TaNiSi(10-10) slab in P-62m, 10.6 Å film by r2SCAN meta-GGA -> nearest-neighbor distance averaged over all atoms 2.398 Å, z_max − z_min of the slab's atomic positions 9.420 Å, shortest interatomic distance 2.299 Å
Fe3CoPtNi in P4mm, (110) surface, 3.7 Å film by DFT (PBEsol) -> nearest-neighbor distance averaged over all atoms 2.400 Å, z_max − z_min of the slab's atomic positions 1.922 Å, shortest interatomic distance 2.351 Å
IrZn2Ge(0001) slab in P6_3/mmc, 16.4 Å film by r2SCAN meta-GGA -> nearest-neighbor distance averaged over all atoms 2.506 Å, z_max − z_min of the slab's atomic positions 14.72 Å, shortest interatomic distance 2.399 Å
BiSeBr in P6_3mc, 2D slab, 1 layer by HSE06+D3 -> nearest-neighbor distance averaged over all atoms 2.907 Å, height difference Δz between the highest and lowest atoms 3.429 Å, lattice parameter along the a axis 4.134 Å
CrMn2Co(110) slab in P4/mmm, 8.1 Å film by DFT (PBEsol) (remark: doubtful) -> nearest-neighbor distance averaged over all atoms 2.405 Å, z_max − z_min of the slab's atomic positions 6.056 Å, shortest interatomic distance 2.359 Å
ScAlN2(11-20) slab in P3m1, 8.3 Å film by r2SCAN meta-GGA -> nearest-neighbor distance averaged over all atoms 1.924 Å, z_max − z_min of the slab's atomic positions 7.056 Å, shortest interatomic distance 1.794 Å
V4SiSb2(101) slab in I4/mcm, 6.3 Å film by r2SCAN meta-GGA -> nearest-neighbor distance averaged over all atoms 2.455 Å, z_max − z_min of the slab's atomic positions 5.281 Å, shortest interatomic distance 2.365 Å
VTeSe4 in P-1, 2D slab, 2 layers by r2SCAN+D3(BJ) -> nearest-neighbor distance averaged over all atoms 2.529 Å, height difference Δz between the highest and lowest atoms 9.622 Å, mean interlayer distance 5.725 Å
CoPdSi(100) slab in P4/nmm, 7.0 Å film by r2SCAN meta-GGA -> nearest-neighbor distance averaged over all atoms 2.293 Å, z_max − z_min of the slab's atomic positions 5.391 Å, shortest interatomic distance 2.225 Å
Ba2PtCuZn6(10-10) slab in R-3m, 7.6 Å film by r2SCAN meta-GGA -> nearest-neighbor distance averaged over all atoms 2.612 Å, z_max − z_min of the slab's atomic positions 6.885 Å, shortest interatomic distance 2.397 Å
InGaNSb(100) slab in Pmn2_1, 5.7 Å film by r2SCAN meta-GGA -> nearest-neighbor distance averaged over all atoms 2.128 Å, z_max − z_min of the slab's atomic positions 4.846 Å, shortest interatomic distance 1.839 Å
V3C(100) slab in Pmmn, 6.2 Å film by r2SCAN meta-GGA -> nearest-neighbor distance averaged over all atoms 1.991 Å, z_max − z_min of the slab's atomic positions 4.518 Å, shortest interatomic distance 1.955 Å
Pt3AgCu8, (001)-oriented film, about 13 Å thick ({111} on the underlying cubic axes), with Ir for the outermost Cu by DFT (PBEsol) -> nearest-neighbor distance averaged over all atoms 2.573 Å, height difference Δz between the highest and lowest atoms 11.09 Å, dNN between a substituted site and the rest of the film 2.578 Å
MgZr3Co2(101) slab in P4/mmm, 8.8 Å film by DFT (PBEsol) -> nearest-neighbor distance averaged over all atoms 2.640 Å, z_max − z_min of the slab's atomic positions 7.321 Å, shortest interatomic distance 2.481 Å
Fe6AlSi5(001) slab in Immm, 5.8 Å film by DFT (PBEsol) -> nearest-neighbor distance averaged over all atoms 2.375 Å, z_max − z_min of the slab's atomic positions 4.107 Å, shortest interatomic distance 2.353 Å
MnNiSn(11-20) slab in P6_3/mmc, 4.3 Å film by r2SCAN meta-GGA -> nearest-neighbor distance averaged over all atoms 2.610 Å, z_max − z_min of the slab's atomic positions 2.836 Å, shortest interatomic distance 2.603 Å
WCo5Al4(110) slab in P4/mmm, 7.8 Å film by r2SCAN meta-GGA -> nearest-neighbor distance averaged over all atoms 2.421 Å, z_max − z_min of the slab's atomic positions 6.203 Å, shortest interatomic distance 2.372 Å
Pt2Al3, (11-20)-oriented film, about 8 Å thick, with Ga for the outermost Al by DFT (PBEsol) -> nearest-neighbor distance averaged over all atoms 2.503 Å, height difference Δz between the highest and lowest atoms 6.524 Å, dNN between a substituted site and the rest of the film 2.527 Å
Sc5Ag4Zn(101) slab in P4/mmm, 6.6 Å film by r2SCAN meta-GGA -> nearest-neighbor distance averaged over all atoms 2.786 Å, z_max − z_min of the slab's atomic positions 6.000 Å, shortest interatomic distance 2.554 Å
SrSnS2(100) slab in P2_1/m, 4.2 Å film by HSE06 hybrid DFT -> nearest-neighbor distance averaged over all atoms 2.698 Å, z_max − z_min of the slab's atomic positions 2.169 Å, shortest interatomic distance 2.655 Å
TiSnS4(110) slab in Imma, 5.0 Å film by r2SCAN meta-GGA -> nearest-neighbor distance averaged over all atoms 2.349 Å, z_max − z_min of the slab's atomic positions 3.339 Å, shortest interatomic distance 2.258 Å
Ti3Ru3Ni2Al2(010) slab in Amm2, 8.3 Å film by r2SCAN meta-GGA -> nearest-neighbor distance averaged over all atoms 2.514 Å, z_max − z_min of the slab's atomic positions 6.415 Å, shortest interatomic distance 2.456 Å
Ir8Cu(110) slab in I4/mmm, 5.7 Å film by r2SCAN meta-GGA -> nearest-neighbor distance averaged over all atoms 2.617 Å, z_max − z_min of the slab's atomic positions 3.625 Å, shortest interatomic distance 2.608 Å
RaWF6(11-20) slab in R-3m, 11.4 Å film by r2SCAN meta-GGA -> nearest-neighbor distance averaged over all atoms 2.057 Å, z_max − z_min of the slab's atomic positions 10.70 Å, shortest interatomic distance 1.918 Å
YMoN3(001) slab in C2/c, 11.5 Å film by r2SCAN meta-GGA -> nearest-neighbor distance averaged over all atoms 1.907 Å, z_max − z_min of the slab's atomic positions 10.72 Å, shortest interatomic distance 1.729 Å
RuIr3(10-11) slab in P6_3/mmc, 9.6 Å film by r2SCAN meta-GGA -> nearest-neighbor distance averaged over all atoms 2.610 Å, z_max − z_min of the slab's atomic positions 8.766 Å, shortest interatomic distance 2.533 Å
Hf4CoAg(110) slab in P4/mmm, 8.9 Å film by DFT (PBEsol) -> nearest-neighbor distance averaged over all atoms 2.703 Å, z_max − z_min of the slab's atomic positions 6.594 Å, shortest interatomic distance 2.517 Å
Ga2I3 in P21/c, (110) surface, 10.2 Å film by DFT (PBEsol) -> nearest-neighbor distance averaged over all atoms 2.696 Å, z_max − z_min of the slab's atomic positions 9.928 Å, shortest interatomic distance 2.400 Å
BaAg2GaGe, (100)-oriented film, about 9 Å thick (on the ordered crystal's own axes), with Au for the outermost Ag by DFT (PBEsol) -> nearest-neighbor distance averaged over all atoms 2.754 Å, height difference Δz between the highest and lowest atoms 6.958 Å, dNN between a substituted site and the rest of the film 2.553 Å
Nb5Ru6Pt(001) slab in Immm, 12.7 Å film by r2SCAN meta-GGA -> nearest-neighbor distance averaged over all atoms 2.612 Å, z_max − z_min of the slab's atomic positions 11.15 Å, shortest interatomic distance 2.478 Å
Hf2VZn(110) slab in P4/mmm, 11.6 Å film by DFT (PBEsol) -> nearest-neighbor distance averaged over all atoms 2.717 Å, z_max − z_min of the slab's atomic positions 9.306 Å, shortest interatomic distance 2.613 Å
Ti3Ge in Cmcm, (100) surface, 9.0 Å film by r2SCAN meta-GGA -> nearest-neighbor distance averaged over all atoms 2.649 Å, z_max − z_min of the slab's atomic positions 8.627 Å, shortest interatomic distance 2.609 Å